Calculated properties

Nd6Ti8O25 (P-1) was studied in HSE06 (remark: 4f levels left out), where its computed least direct gap equals 3.91 eV.